Crystal & Symmetry & System & Method & Remark & Result & observed \\
\hline
NaNi$_{3}$O$_{2}$F$_{6}$ & No. 14 & - & DFT-r2SCAN & - & maximum site-projected spin moment 1.660 Bohr magnetons & - \\
MgCoO2 & P3m1 & - & vdW-DF-C09 & - & maximum site-projected spin moment 2.531 Bohr magnetons & - \\
La2 O6 Ru1 Sc1 & P4/mmm & - & DFT-PBEsol & doubtful & maximum site-projected spin moment 0.223 Bohr magnetons & - \\
NiSnNb2O8 & C2/m & -1% biaxial strain in the (001) plane & DFT-PBE & - & maximum site-projected spin moment 1.575 Bohr magnetons; strain energy 1.763 meV/atom; mean in-plane stress (negative in compression) -1.748 GPa & - \\
CoNi2OF4 & Cmc21 & - & PBE+U & - & maximum site-projected spin moment 2.770 Bohr magnetons & - \\
MnS2 & Pnnm & +1.5% uniaxial strain along [100] & DFT-r2SCAN & - & maximum site-projected spin moment 1.484 Bohr magnetons & unstrained MnS2 (pyrite, Pa-3): ordered moment 5 μB (for Mn) \\
FeTaO$_{2}$S$_{2}$ & No. 10 & - & LDA+U & - & maximum site-projected spin moment 3.665 Bohr magnetons & - \\
Na3FeO3 & P21/c & - & PBE+U & - & maximum site-projected spin moment 4.130 Bohr magnetons & - \\